Relaxed structures from a DFT study of Mo substituting for Ti at the coherent interface of C54 TiSi2(001) with O-terminated α-quartz SiO2(0001)

They can include metastable forms and reference structures, such as a clean host or a free molecule. Learned potentials proposed many of the starting structures, and made any amorphous part.

A periodic cell (MoO36Si53Ti18), relaxed in r2SCAN with the first 18 atoms held:
108
Lattice="7.1153 4.1324 0 -7.1577 4.1324 0 -1.769 0.4366 24.2586" pbc="T T T"
Si -3.811 5.605 0.044
Si -1.422 1.471 0.061
Si 0.935 5.606 0.055
Si -5.928 4.084 0.247
Si -1.172 4.086 0.249
Si 3.59 4.079 0.243
Si -2.284 0.858 21.632
Si -4.676 4.954 21.62
Si 0.068 4.98 21.626
O -5.15 3.595 22.317
O -0.385 3.609 22.315
O -2.787 7.751 22.315
O -2.396 1.996 22.814
O -4.781 6.104 22.794
O -0.05 6.122 22.802
Ti -5.499 3.092 24.097
Ti -0.74 3.095 24.093
Ti -3.137 7.232 24.092
Ti -0.181 0.666 2.202
Si 2.187 2.054 2.241
Ti -2.582 4.798 2.196
Ti 2.176 4.796 2.194
Si -2.572 2.063 2.252
Si -4.957 3.373 2.278
Si -0.199 3.371 2.277
Si 4.559 3.371 2.278
Si -0.213 6.193 2.253
Si -0.155 2.056 4.393
Si -2.614 3.402 4.371
Si 2.147 3.393 4.361
Ti -4.96 4.798 4.39
Ti -0.209 4.788 4.396
Ti 4.554 4.791 4.39
Si -2.549 6.172 4.388
Si 2.207 6.18 4.383
Si -0.258 7.531 4.373
Si 0.934 1.289 6.511
Ti -1.402 2.707 6.532
Ti 3.367 2.728 6.518
Si -3.746 4.135 6.517
Si 1.042 4.134 6.501
Si 5.784 4.12 6.524
Si -1.425 5.452 6.529
Si 3.312 5.457 6.502
Ti 0.974 6.854 6.515
Ti -3.708 2.707 8.645
Mo 0.958 2.704 8.604
Si 0.973 5.449 8.614
Si -1.371 1.317 8.699
Si -6.156 4.093 8.652
Si -1.376 4.101 8.68
Si 3.355 4.116 8.663
Si -3.827 5.482 8.65
Ti -1.425 6.843 8.675
Si -4.984 3.359 10.662
Si -0.071 6.039 10.7
Si 2.097 2.048 10.766
Si 4.475 3.419 10.766
Si -0.138 3.515 10.78
Ti -2.649 4.793 10.782
Si -2.583 1.855 10.869
Ti -7.264 4.726 10.936
Ti 2.166 4.753 10.877
Si -1.557 3.058 12.531
Si 3.194 2.899 12.694
Ti -4.965 4.524 12.759
O -6.973 4.642 12.945
O 2.47 4.441 13.013
O -2.485 4.439 13.084
O -4.956 2.858 13.762
O -0.805 2.666 13.948
O -2.856 6.924 13.953
Si 2.483 5.532 14.291
Si -0.057 1.282 14.356
Si -2.357 5.461 14.418
O -0.86 5.537 14.938
O 3.954 5.52 14.944
O -5.689 5.577 14.931
O 1.536 4.889 15.448
O -0.839 0.519 15.532
O -3.299 4.833 15.567
Si 0.091 5.015 16.14
Si 4.814 4.949 16.173
Si -4.775 5.036 16.188
O -0.418 3.607 16.736
O -5.295 3.639 16.764
O 4.245 3.587 16.796
O -2.244 1.896 17.368
O 0.048 6.037 17.386
O -4.799 6.088 17.4
Si -1.336 3.082 17.971
Si 3.33 3.083 18.03
Si 0.945 7.218 18.011
O -7.136 4.214 18.627
O -2.307 4.223 18.568
O 2.4 4.248 18.625
O -5.186 2.583 19.186
O -0.393 2.573 19.177
O -2.875 6.662 19.202
Si -7.051 5.314 19.818
Si -2.296 5.281 19.8
Si 2.461 5.334 19.826
O -5.54 5.458 20.345
O -0.796 5.475 20.346
O -3.146 1.362 20.356
O -3.172 4.793 21.059
O -7.931 4.872 21.09
O 1.583 4.869 21.089

A periodic cell (MoO36Si53Ti18), relaxed in r2SCAN with the first 18 atoms held:
108
Lattice="7.1153 4.1324 0 -7.1577 4.1324 0 -1.769 0.4366 24.2586" pbc="T T T"
Si -3.811 5.605 0.044
Si -1.422 1.471 0.061
Si 0.935 5.606 0.055
Si -5.928 4.084 0.247
Si -1.172 4.086 0.249
Si 3.59 4.079 0.243
Si -2.284 0.858 21.632
Si -4.676 4.954 21.62
Si 0.068 4.98 21.626
O -5.15 3.595 22.317
O -0.385 3.609 22.315
O -2.787 7.751 22.315
O -2.396 1.996 22.814
O -4.781 6.104 22.794
O -0.05 6.122 22.802
Ti -5.499 3.092 24.097
Ti -0.74 3.095 24.093
Ti -3.137 7.232 24.092
Ti -0.174 0.678 2.201
Si 2.195 2.069 2.245
Ti -2.573 4.81 2.201
Ti 2.185 4.809 2.189
Si -0.207 6.203 2.244
Si -2.564 2.075 2.253
Si -4.947 3.386 2.278
Si -0.19 3.382 2.28
Si 4.568 3.382 2.274
Si -0.138 2.068 4.397
Si -2.59 3.41 4.378
Si 2.155 3.416 4.362
Ti -4.949 4.809 4.39
Ti -0.185 4.811 4.391
Ti 4.569 4.8 4.389
Si -2.537 6.194 4.388
Si 2.227 6.186 4.376
Si -0.244 7.544 4.367
Si 0.974 1.349 6.525
Ti -1.372 2.73 6.545
Ti 3.38 2.739 6.513
Si 1.041 4.136 6.514
Si -3.716 4.151 6.509
Si 5.827 4.177 6.517
Si -1.432 5.443 6.513
Si 3.344 5.466 6.51
Ti 0.999 6.879 6.502
Ti -3.689 2.724 8.632
Si -6.148 4.122 8.647
Si -3.767 5.496 8.643
Si 0.984 5.503 8.628
Mo -1.389 6.865 8.587
Si -1.345 1.34 8.717
Ti 1.029 2.755 8.685
Si -1.349 4.129 8.677
Si 3.439 4.125 8.66
Si -4.982 3.323 10.643
Si -0.196 6.151 10.738
Si 2.177 1.946 10.801
Si 4.692 3.428 10.764
Si -0.176 3.644 10.798
Ti 2.193 4.745 10.787
Ti -2.638 4.754 10.772
Si -2.582 1.857 10.853
Ti -7.231 4.72 10.95
Si -1.53 3.034 12.523
Si 3.255 2.998 12.532
Ti -4.96 4.381 12.772
O 2.474 4.449 12.986
O -6.939 4.646 12.96
O -2.554 4.354 13.099
O -5.008 2.807 13.834
O -3.055 6.775 13.913
O -0.812 2.652 13.967
Si 2.464 5.469 14.307
Si -0.035 1.284 14.366
Si -2.407 5.382 14.412
O -0.906 5.542 14.911
O 3.939 5.453 14.949
O -5.656 5.576 14.921
O 1.491 4.825 15.436
O -0.826 0.513 15.537
O -3.295 4.768 15.607
Si 0.046 5.002 16.118
Si 4.822 4.92 16.179
Si -4.778 5.015 16.199
O -0.473 3.6 16.717
O 4.264 3.549 16.794
O -5.33 3.628 16.762
O -2.261 1.87 17.372
O 0.021 6.024 17.364
O -4.799 6.072 17.405
Si -1.358 3.064 17.971
Si 3.337 3.064 18.029
Si 0.919 7.196 18.008
O -7.155 4.191 18.636
O -2.325 4.197 18.584
O 2.412 4.235 18.617
O -5.202 2.56 19.171
O -0.388 2.558 19.155
O -2.872 6.647 19.205
Si -7.051 5.304 19.815
Si -2.297 5.268 19.806
Si 2.46 5.321 19.821
O -5.538 5.447 20.337
O -0.794 5.465 20.34
O -3.148 1.359 20.353
O -3.169 4.791 21.07
O -7.93 4.879 21.091
O 1.581 4.86 21.084

A periodic cell (MoO36Si53Ti18), relaxed in r2SCAN with the first 18 atoms held:
108
Lattice="7.1153 4.1324 0 -7.1577 4.1324 0 -1.769 0.4366 24.2586" pbc="T T T"
Si -3.811 5.605 0.044
Si -1.422 1.471 0.061
Si 0.935 5.606 0.055
Si -5.928 4.084 0.247
Si -1.172 4.086 0.249
Si 3.59 4.079 0.243
Si -2.284 0.858 21.632
Si -4.676 4.954 21.62
Si 0.068 4.98 21.626
O -5.15 3.595 22.317
O -0.385 3.609 22.315
O -2.787 7.751 22.315
O -2.396 1.996 22.814
O -4.781 6.104 22.794
O -0.05 6.122 22.802
Ti -5.499 3.092 24.097
Ti -0.74 3.095 24.093
Ti -3.137 7.232 24.092
Ti -0.175 0.675 2.195
Si -2.565 2.068 2.249
Si 2.195 2.065 2.248
Ti -2.576 4.806 2.203
Ti 2.184 4.806 2.195
Si -0.207 6.203 2.249
Si -4.949 3.383 2.276
Si -0.19 3.381 2.28
Si 4.564 3.377 2.279
Si -0.137 2.055 4.385
Si -2.592 3.405 4.377
Si 2.167 3.405 4.365
Ti -4.946 4.798 4.394
Ti -0.19 4.806 4.391
Ti 4.572 4.805 4.394
Si -2.536 6.187 4.398
Si 2.222 6.191 4.38
Si -0.25 7.548 4.365
Si 0.985 1.329 6.511
Ti -1.362 2.731 6.532
Ti 3.378 2.734 6.528
Si 1.044 4.124 6.497
Si 5.793 4.142 6.529
Si -3.697 4.163 6.523
Si 3.318 5.442 6.51
Si -1.418 5.468 6.521
Ti 0.985 6.865 6.499
Mo -3.709 2.726 8.609
Ti 0.972 2.728 8.642
Si -6.121 4.116 8.642
Si 1.009 5.477 8.605
Si -1.386 1.345 8.712
Si -1.392 4.114 8.679
Si 3.396 4.136 8.664
Si -3.789 5.503 8.657
Ti -1.389 6.868 8.672
Si -4.961 3.301 10.664
Si -0.05 6.081 10.691
Si 2.137 1.985 10.768
Si -0.19 3.548 10.771
Si 4.544 3.495 10.776
Ti -2.62 4.836 10.788
Ti -0.089 0.628 10.895
Si -2.67 1.888 10.876
Ti 2.167 4.747 10.864
Si -1.552 3.06 12.518
Si 3.204 2.936 12.625
Ti -4.969 4.465 12.751
O -6.965 4.651 12.926
O 2.426 4.426 13.016
O -2.509 4.418 13.083
O -4.993 2.841 13.8
O -2.951 6.863 13.947
O -0.833 2.651 13.95
Si -0.058 1.276 14.341
Si 2.456 5.507 14.3
Si -2.386 5.427 14.421
O -0.888 5.539 14.935
O 3.935 5.481 14.935
O -5.686 5.573 14.916
O -0.843 0.507 15.515
O 1.51 4.869 15.458
O -3.31 4.792 15.578
Si 0.063 5.009 16.139
Si 4.811 4.93 16.162
Si -4.79 5.022 16.184
O -0.446 3.599 16.729
O -5.326 3.633 16.76
O 4.251 3.565 16.791
O -2.255 1.879 17.358
O 0.024 6.028 17.389
O -4.805 6.08 17.392
Si -1.352 3.066 17.968
Si 3.33 3.069 18.023
Si 0.928 7.205 18.012
O -7.148 4.2 18.637
O -2.32 4.203 18.575
O 2.405 4.237 18.62
O -5.192 2.57 19.176
O -0.398 2.561 19.166
O -2.879 6.647 19.197
Si -7.052 5.308 19.819
Si -2.298 5.27 19.8
Si 2.461 5.325 19.821
O -5.54 5.454 20.342
O -0.798 5.468 20.344
O -3.147 1.357 20.353
O -3.172 4.79 21.064
O -7.929 4.875 21.095
O 1.581 4.864 21.085

A periodic cell (MoO36Si53Ti18), relaxed in r2SCAN with the first 18 atoms held:
108
Lattice="7.1153 4.1324 0 -7.1577 4.1324 0 -1.769 0.4366 24.2586" pbc="T T T"
Si -3.811 5.605 0.044
Si -1.422 1.471 0.061
Si 0.935 5.606 0.055
Si -5.928 4.084 0.247
Si -1.172 4.086 0.249
Si 3.59 4.079 0.243
Si -2.284 0.858 21.632
Si -4.676 4.954 21.62
Si 0.068 4.98 21.626
O -5.15 3.595 22.317
O -0.385 3.609 22.315
O -2.787 7.751 22.315
O -2.396 1.996 22.814
O -4.781 6.104 22.794
O -0.05 6.122 22.802
Ti -5.499 3.092 24.097
Ti -0.74 3.095 24.093
Ti -3.137 7.232 24.092
Ti -0.175 0.67 2.198
Si 2.193 2.062 2.245
Ti -2.576 4.802 2.199
Ti 2.183 4.801 2.191
Si -0.21 6.199 2.248
Si -2.568 2.068 2.252
Si -4.949 3.377 2.276
Si -0.191 3.374 2.28
Si 4.565 3.373 2.276
Si -0.139 2.047 4.392
Si -2.589 3.405 4.377
Si 2.169 3.407 4.36
Ti -4.942 4.797 4.391
Ti -0.187 4.797 4.392
Ti 4.573 4.797 4.388
Si -2.529 6.174 4.391
Si 2.223 6.173 4.378
Si -0.245 7.542 4.367
Si 0.983 1.322 6.52
Ti -1.368 2.716 6.533
Ti 3.387 2.717 6.505
Si -3.718 4.127 6.519
Si 1.042 4.105 6.497
Si 5.805 4.132 6.521
Si -1.414 5.449 6.528
Si 3.342 5.469 6.507
Ti 0.99 6.863 6.491
Ti -3.699 2.706 8.641
Ti 1.01 2.723 8.647
Si 3.478 4.115 8.616
Si 0.94 5.468 8.585
Ti -1.384 6.857 8.641
Si -1.371 1.321 8.718
Si -6.098 4.1 8.66
Si -1.336 4.107 8.701
Si -3.782 5.474 8.651
Mo 2.195 4.748 10.582
Si -4.996 3.241 10.72
Si -0.092 6.083 10.709
Si 2.162 2 10.804
Si 4.605 3.468 10.786
Si -0.092 3.565 10.836
Ti -2.643 4.757 10.793
Si -2.654 1.857 10.894
Ti -0.073 0.631 10.951
Si -1.544 3.057 12.532
Si 3.225 3.042 12.611
Ti -4.971 4.49 12.773
O 2.46 4.478 13.023
O -6.963 4.678 12.958
O -2.549 4.409 13.095
O -5.001 2.872 13.811
O -0.832 2.676 13.976
O -3.032 6.827 13.971
Si 2.456 5.536 14.304
Si -0.055 1.304 14.373
Si -2.41 5.414 14.433
O -5.679 5.589 14.936
O -0.909 5.552 14.934
O 3.928 5.515 14.961
O -0.848 0.527 15.534
O 1.496 4.896 15.452
O -3.309 4.774 15.607
Si 0.05 5.024 16.135
Si 4.804 4.948 16.18
Si -4.79 5.022 16.203
O -0.451 3.611 16.729
O -5.339 3.636 16.77
O 4.243 3.577 16.795
O -2.255 1.887 17.383
O 0.006 6.036 17.391
O -4.802 6.078 17.412
Si -1.349 3.08 17.976
Si 3.329 3.077 18.031
Si 0.914 7.208 18.02
O -7.157 4.208 18.643
O -2.319 4.215 18.581
O 2.4 4.243 18.624
O -5.204 2.572 19.183
O -0.39 2.575 19.171
O -2.874 6.661 19.205
Si -7.053 5.318 19.822
Si -2.297 5.281 19.805
Si 2.458 5.33 19.825
O -5.539 5.456 20.343
O -0.795 5.474 20.346
O -3.149 1.362 20.356
O -3.17 4.796 21.067
O -7.928 4.883 21.098
O 1.583 4.864 21.09

A periodic cell (MoO36Si53Ti18), relaxed in r2SCAN with the first 18 atoms held:
108
Lattice="7.1153 4.1324 0 -7.1577 4.1324 0 -1.769 0.4366 24.2586" pbc="T T T"
Si -3.811 5.605 0.044
Si -1.422 1.471 0.061
Si 0.935 5.606 0.055
Si -5.928 4.084 0.247
Si -1.172 4.086 0.249
Si 3.59 4.079 0.243
Si -2.284 0.858 21.632
Si -4.676 4.954 21.62
Si 0.068 4.98 21.626
O -5.15 3.595 22.317
O -0.385 3.609 22.315
O -2.787 7.751 22.315
O -2.396 1.996 22.814
O -4.781 6.104 22.794
O -0.05 6.122 22.802
Ti -5.499 3.092 24.097
Ti -0.74 3.095 24.093
Ti -3.137 7.232 24.092
Ti -0.182 0.667 2.197
Si -2.574 2.065 2.248
Si 2.187 2.059 2.245
Ti -2.582 4.798 2.194
Ti 2.178 4.798 2.191
Si -0.215 6.194 2.248
Si -4.955 3.373 2.278
Si -0.196 3.372 2.278
Si 4.562 3.369 2.273
Si -0.155 2.048 4.39
Si -2.602 3.404 4.367
Si 2.146 3.402 4.361
Ti -4.965 4.796 4.391
Ti -0.201 4.794 4.391
Ti 4.556 4.793 4.382
Si -2.555 6.17 4.382
Si 2.207 6.173 4.38
Si -0.258 7.538 4.367
Si 0.954 1.326 6.521
Ti -1.398 2.703 6.527
Ti 3.369 2.729 6.505
Si -3.747 4.114 6.499
Si 1.026 4.107 6.517
Si 5.782 4.131 6.511
Si 3.316 5.441 6.501
Si -1.425 5.46 6.503
Ti 0.97 6.849 6.501
Ti -3.719 2.698 8.612
Si -6.139 4.105 8.645
Si -1.348 4.104 8.636
Si -3.857 5.466 8.597
Si 0.947 5.463 8.633
Ti -1.422 6.851 8.617
Si -1.395 1.311 8.717
Ti 0.972 2.717 8.673
Si 3.399 4.115 8.677
Si -4.953 3.328 10.641
Mo -2.629 4.807 10.623
Si 2.203 1.971 10.743
Si -0.22 6.087 10.738
Si 4.56 3.355 10.787
Si -0.219 3.608 10.794
Si -2.629 1.919 10.886
Ti -7.249 4.692 10.935
Ti 2.157 4.755 10.877
Si -1.571 3.082 12.562
Si 3.182 2.94 12.675
Ti -4.887 4.455 12.741
O -6.884 4.691 12.934
O 2.415 4.435 13.03
O -2.526 4.423 13.132
O -4.971 2.85 13.807
O -0.814 2.66 13.974
O -2.913 6.896 13.951
Si 2.469 5.518 14.316
Si -0.023 1.296 14.357
Si -2.369 5.458 14.446
O 3.952 5.486 14.936
O -0.866 5.557 14.944
O -5.674 5.615 14.967
O -0.827 0.499 15.502
O 1.528 4.887 15.479
O -3.292 4.839 15.611
Si 4.833 4.933 16.16
Si -4.775 5.047 16.217
Si 0.078 5.026 16.154
O -0.432 3.618 16.742
O -5.304 3.647 16.776
O 4.263 3.575 16.797
O -2.231 1.886 17.352
O 0.034 6.046 17.399
O -4.795 6.092 17.433
Si -1.345 3.08 17.973
Si 3.345 3.09 18.038
Si 0.937 7.224 18.022
O -7.144 4.221 18.633
O -2.322 4.215 18.573
O 2.417 4.263 18.621
O -5.192 2.59 19.195
O -0.399 2.578 19.179
O -2.862 6.669 19.211
Si -7.052 5.321 19.823
Si -2.296 5.279 19.802
Si 2.463 5.342 19.829
O -5.54 5.463 20.347
O -0.795 5.468 20.344
O -3.144 1.37 20.358
O -3.172 4.794 21.062
O -7.929 4.876 21.095
O 1.583 4.867 21.088

A periodic cell (MoO36Si53Ti18), relaxed in r2SCAN with the first 18 atoms held:
108
Lattice="7.1153 4.1324 0 -7.1577 4.1324 0 -1.769 0.4366 24.2586" pbc="T T T"
Si -3.811 5.605 0.044
Si -1.422 1.471 0.061
Si 0.935 5.606 0.055
Si -5.928 4.084 0.247
Si -1.172 4.086 0.249
Si 3.59 4.079 0.243
Si -2.284 0.858 21.632
Si -4.676 4.954 21.62
Si 0.068 4.98 21.626
O -5.15 3.595 22.317
O -0.385 3.609 22.315
O -2.787 7.751 22.315
O -2.396 1.996 22.814
O -4.781 6.104 22.794
O -0.05 6.122 22.802
Ti -5.499 3.092 24.097
Ti -0.74 3.095 24.093
Ti -3.137 7.232 24.092
Ti -0.162 0.691 2.196
Si -2.555 2.086 2.247
Si 2.206 2.081 2.243
Ti -2.562 4.821 2.199
Ti 2.197 4.82 2.192
Si -0.196 6.218 2.245
Si -4.934 3.396 2.275
Si -0.176 3.394 2.277
Si 4.58 3.392 2.276
Si -0.114 2.071 4.385
Si -2.569 3.427 4.373
Si 2.192 3.427 4.366
Ti -4.918 4.82 4.388
Ti -0.161 4.818 4.386
Ti 4.596 4.818 4.386
Si -2.512 6.2 4.391
Si 2.252 6.198 4.377
Si -0.214 7.566 4.36
Si 1.017 1.374 6.507
Ti -1.338 2.755 6.523
Ti 3.419 2.759 6.522
Si -3.679 4.17 6.514
Si 1.081 4.157 6.506
Si 5.833 4.155 6.504
Si -1.376 5.482 6.515
Si 3.364 5.486 6.513
Ti 1.022 6.887 6.487
Ti -3.644 2.751 8.625
Si -6.027 4.143 8.606
Si 1.019 5.519 8.617
Ti -1.345 6.886 8.625
Si -1.345 1.359 8.66
Ti 1.066 2.762 8.655
Si -1.3 4.139 8.685
Si 3.476 4.156 8.675
Si -3.747 5.505 8.666
Si -4.928 3.3 10.627
Mo -0.086 0.647 10.704
Si -0.078 6.194 10.73
Si -0.137 3.454 10.781
Si 4.75 3.493 10.809
Ti -2.546 4.84 10.795
Ti 2.19 4.778 10.841
Si -2.563 1.854 10.851
Si 2.117 1.976 10.858
Si -1.567 3.036 12.526
Si 3.28 3.034 12.518
Ti -5.167 4.29 12.762
O 2.446 4.45 13.012
O -7.069 4.565 12.976
O -2.546 4.374 13.083
O -0.816 2.652 13.947
O -5.053 2.79 13.874
O -3.142 6.748 13.939
Si 2.429 5.448 14.339
Si -0.092 1.259 14.357
Si -2.449 5.37 14.417
O -5.693 5.527 14.881
O -0.954 5.553 14.936
O 3.901 5.456 14.982
O 1.446 4.805 15.455
O -0.86 0.531 15.566
O -3.335 4.724 15.596
Si -0.002 4.99 16.132
Si 4.787 4.914 16.207
Si -4.819 4.988 16.177
O -0.525 3.582 16.713
O 4.237 3.529 16.795
O -5.375 3.608 16.753
O -2.299 1.849 17.411
O -0.01 6 17.388
O -4.834 6.057 17.375
Si -1.383 3.046 17.985
Si 3.305 3.036 18.023
Si 0.897 7.176 18.015
O -2.342 4.18 18.603
O 2.391 4.211 18.622
O -7.168 4.173 18.651
O -5.203 2.543 19.16
O -0.388 2.547 19.151
O -2.898 6.623 19.196
Si -7.052 5.296 19.818
Si -2.302 5.26 19.813
Si 2.458 5.307 19.816
O -3.149 1.346 20.347
O -5.535 5.44 20.331
O -0.797 5.466 20.34
O -3.165 4.791 21.084
O -7.927 4.882 21.099
O 1.581 4.859 21.085

A periodic cell (MoO36Si53Ti18), relaxed in r2SCAN with the first 18 atoms held:
108
Lattice="7.1153 4.1324 0 -7.1577 4.1324 0 -1.769 0.4366 24.2586" pbc="T T T"
Si -3.811 5.605 0.044
Si -1.422 1.471 0.061
Si 0.935 5.606 0.055
Si -5.928 4.084 0.247
Si -1.172 4.086 0.249
Si 3.59 4.079 0.243
Si -2.284 0.858 21.632
Si -4.676 4.954 21.62
Si 0.068 4.98 21.626
O -5.15 3.595 22.317
O -0.385 3.609 22.315
O -2.787 7.751 22.315
O -2.396 1.996 22.814
O -4.781 6.104 22.794
O -0.05 6.122 22.802
Ti -5.499 3.092 24.097
Ti -0.74 3.095 24.093
Ti -3.137 7.232 24.092
Ti -0.18 0.671 2.202
Si 2.187 2.062 2.249
Ti -2.581 4.802 2.203
Ti 2.177 4.801 2.196
Si -2.572 2.067 2.256
Si -4.955 3.378 2.28
Si -0.198 3.376 2.283
Si 4.559 3.375 2.282
Si -0.215 6.199 2.253
Si -0.156 2.055 4.4
Si -2.61 3.406 4.383
Si 2.148 3.404 4.367
Ti -4.964 4.799 4.396
Ti -0.207 4.801 4.399
Ti 4.555 4.798 4.399
Si -2.554 6.179 4.4
Si 2.207 6.179 4.386
Si -0.261 7.543 4.375
Si 0.958 1.321 6.522
Ti -1.393 2.723 6.549
Ti 3.36 2.734 6.527
Si -3.74 4.143 6.524
Si 1.022 4.112 6.504
Si 5.776 4.127 6.534
Si -1.432 5.468 6.533
Si 3.32 5.474 6.515
Ti 0.973 6.862 6.512
Si 0.963 5.456 8.618
Si -1.397 1.321 8.714
Ti -3.715 2.724 8.65
Ti 0.947 2.727 8.651
Si -6.133 4.097 8.66
Si -1.387 4.132 8.696
Si 3.383 4.134 8.66
Si -3.828 5.493 8.656
Ti -1.413 6.857 8.673
Si 2.062 2.044 10.741
Si -4.989 3.291 10.693
Si -0.062 6.095 10.715
Si 4.515 3.481 10.758
Si -0.184 3.584 10.798
Ti -2.705 4.805 10.834
Si -2.605 1.852 10.889
Ti -7.269 4.712 10.93
Ti 2.169 4.759 10.866
Si -1.529 3.027 12.55
Si 3.213 2.862 12.672
Mo -4.849 4.637 12.667
O -6.962 4.636 12.916
O 2.456 4.384 13.007
O -2.501 4.397 13.082
O -4.971 2.842 13.713
O -2.85 6.899 13.941
O -0.78 2.649 13.97
Si -0.023 1.259 14.343
Si 2.487 5.525 14.252
Si -2.351 5.439 14.414
O -0.844 5.508 14.905
O 3.968 5.503 14.897
O -5.65 5.553 14.911
O 1.555 4.899 15.436
O -0.821 0.499 15.511
O -3.269 4.814 15.581
Si 4.825 4.947 16.137
Si 0.108 5.012 16.121
Si -4.752 5.022 16.186
O -0.393 3.608 16.732
O -5.282 3.633 16.765
O 4.25 3.594 16.778
O -2.233 1.904 17.325
O 0.044 6.044 17.36
O -4.787 6.088 17.384
Si -1.327 3.08 17.954
Si 3.342 3.085 18.014
Si 0.945 7.212 18.003
O -7.134 4.208 18.622
O -2.301 4.215 18.558
O 2.408 4.242 18.619
O -5.192 2.572 19.18
O -0.396 2.563 19.164
O -2.864 6.658 19.184
Si -7.051 5.309 19.813
Si -2.293 5.276 19.79
Si 2.461 5.327 19.823
O -5.542 5.456 20.345
O -0.796 5.47 20.344
O -3.148 1.36 20.355
O -3.175 4.794 21.049
O -7.932 4.871 21.086
O 1.582 4.863 21.086

A slab (MoO36Si53Ti18), relaxed in r2SCAN with the first 18 atoms held:
108
Lattice="7.1153 4.1324 0 -7.1577 4.1324 0 0 0 37.04" pbc="T T F"
Si -4.676 4.954 15.169
Si 0.068 4.98 15.175
Si 4.831 4.99 15.181
O -5.15 3.595 15.866
O -0.385 3.609 15.864
O 4.371 3.619 15.863
O 2.377 1.972 16.343
O -2.396 1.996 16.363
O -0.05 6.122 16.351
Ti -0.74 3.095 17.642
Ti 4.021 3.1 17.641
Ti 1.616 7.224 17.646
Si -3.191 1.908 17.869
Si 1.578 1.91 17.852
Si -0.834 6.043 17.862
Si -0.539 0.388 18.054
Si -2.941 4.523 18.057
Si 1.821 4.516 18.051
O -0.46 1.626 6.485
O -2.864 5.769 6.49
O 1.909 5.769 6.486
O -0.681 2.888 7.468
O 4.077 2.896 7.476
O 1.689 7.029 7.471
Si -0.055 1.504 8.045
Si -2.457 5.641 8.049
Si 2.309 5.642 8.047
O 1.453 1.464 8.556
O -0.947 5.595 8.555
O 3.815 5.597 8.563
O -0.905 0.633 9.106
O -3.308 4.773 9.111
O 1.453 4.773 9.104
Si -4.786 4.985 9.724
Si -0.024 4.981 9.719
Si 4.736 4.978 9.726
O -5.322 3.573 10.292
O -0.554 3.565 10.284
O 4.199 3.566 10.293
O -2.347 1.847 10.998
O 2.395 1.858 10.994
O 0 5.983 10.992
Si -1.417 3.039 11.55
Si 3.329 3.042 11.557
Si 0.926 7.174 11.554
O 0.027 0.053 12.186
O -2.356 4.189 12.173
O 2.397 4.194 12.188
O -0.421 2.546 12.726
O 4.318 2.538 12.732
O 1.922 6.679 12.728
Si 0.103 1.162 13.361
Si -2.298 5.29 13.355
Si 2.457 5.301 13.364
O 1.61 1.321 13.903
O -0.797 5.473 13.904
O 3.959 5.484 13.915
O -0.771 0.734 14.65
O -3.164 4.828 14.639
O 1.583 4.858 14.648
Ti -4.344 5.244 20.007
Ti 0.413 5.243 20.005
Ti 5.173 5.244 20.006
Si -4.337 2.506 20.06
Si 0.426 2.506 20.055
Si -1.962 3.816 20.085
Si 2.795 3.82 20.089
Si -1.978 6.644 20.058
Si 0.395 7.95 20.086
Ti 0.44 1.107 22.204
Si -1.915 2.486 22.197
Si 2.843 2.49 22.202
Si -4.375 3.847 22.181
Si 0.39 3.848 22.175
Si 5.143 3.856 22.176
Ti -1.969 5.242 22.2
Ti 2.788 5.241 22.208
Si 0.449 6.62 22.201
Si -0.799 1.762 24.316
Ti -3.146 3.184 24.324
Ti 1.608 3.17 24.325
Si -5.489 4.555 24.341
Si -0.732 4.586 24.311
Si 4.018 4.565 24.325
Si -3.197 5.902 24.331
Ti -0.794 7.298 24.314
Si 1.56 5.919 24.355
Si -0.652 0.4 26.437
Ti -0.806 3.192 26.413
Si 3.896 5.93 26.445
Si 1.608 1.773 26.472
Ti 3.989 3.155 26.456
Si -3.148 4.561 26.514
Si 1.646 4.552 26.479
Si -0.819 5.912 26.467
Ti 1.604 7.308 26.536
Mo -1.915 1.128 28.438
Si 0.348 2.489 28.432
Si -1.938 4.027 28.617
Si 2.892 3.955 28.637
Ti 0.445 5.202 28.634
Si -1.851 6.689 28.62
Ti -4.37 5.311 28.681
Si 2.825 6.465 28.697
Si 0.347 7.923 28.741
Si -2.73 2.75 30.41
Si 1.532 3.097 30.353
Ti -0.372 1.351 30.485
